Task: estimate the HSE06//r2SCAN+rVV10 result for a rearranged form of fluorinated α-Al2O3(1-102), with terminal F and bridging F, after replacing 2.5 O per nm² by 2 F each (1.22 nm² surface cell) (remark: a rebuilt layer, which a real surface needn't reach).
Answer: vacuum potential energy step change from the unmodified surface, relative to the deep-slab potential 0.88 eV

Q: What does rev-vdW-DF2//r2SCAN+rVV10 give for HCl-treated TiO2 anatase (001) (bare before treatment, 3.1 HCl/nm² adsorbed) (1.28 nm² surface cell) (remark: a rebuilt layer, which a real surface needn't reach; the starting surface has a lower form)?
A: The vacuum potential energy step change from the unmodified surface, relative to the deep-slab potential is 0.94 eV.

Q: What does HSE06//r2SCAN+rVV10 give for initially bare rutile SnO2(110), after adsorbing 1.6 H per nm² (1.29 nm² cell) (remark: electrons probably enter the slab's conduction band, so it's sensitive to the cell and method; sensitive to the slab's thickness)?
A: The vacuum potential energy step change from the unmodified surface, relative to the deep-slab potential is -1.43 eV.

Q: What does HSE06//r2SCAN+rVV10 give for the H-capped Ge(100)-(2×1) dimer surface, one H per dimer atom, after Br substitution of 1.6 H per square nanometre (1.28 nm² surface cell) (remark: r2SCAN+rVV10 missed its lab check on level shifts)?
A: The vacuum potential energy step change from the unmodified surface, relative to the deep-slab potential is 0.58 eV.

Task: estimate the RPBE//r2SCAN+rVV10 result for 4H-SiC(0001) (top Si atoms each bonded to one H) after replacing 1.0 H/nm² with Cl (0.98 nm² surface cell) (remark: on the hexagonally stacked one of this polytype's two terraces; r2SCAN+rVV10 missed its lab check on level shifts).
Answer: vacuum potential energy step change from the unmodified surface, relative to the deep-slab potential 0.15 eV

Q: What does rev-vdW-DF2//r2SCAN+rVV10 give for GaN(0001), with three F for every four top Ga atoms, after replacing 1.0 N per nm² by 3 F each (1.05 nm² cell) (remark: a rebuilt layer, which a real surface needn't reach; the polar slab has an unscreened field)?
A: The vacuum potential energy step change from the unmodified surface, relative to the deep-slab potential is -0.44 eV.

Task: estimate the RPBE//r2SCAN+rVV10 result for β-Si3N4(10-10) (4.5 NH2 nm⁻², 4.5 NH nm⁻²) covered with 0.8 nm⁻² of adsorbed HCl (1.32 nm² surface cell).
Answer: vacuum potential energy step change from the unmodified surface, relative to the deep-slab potential 0.42 eV

Q: What does r2SCAN+rVV10 give for monolayer MoS2 with 8.6 Cl per nm² adsorbed (1.40 nm² surface cell) (remark: a rebuilt layer, which a real surface needn't reach; its electronic state is in doubt)?
A: The vacuum potential energy step change from the unmodified surface, relative to the deep-slab potential is 0.50 eV.